Calculated properties

ZrSnSSe$_3$ [P3m1, #156], Al substituting for Sn (Al$_\text{Sn}$), substituted fraction x = 1/4 / r2SCAN+D3(BJ) / calculated largest gap near E$_F$ 0.651 eV / calculated energy of the lowest unoccupied state relative to the highest occupied state 0.000 eV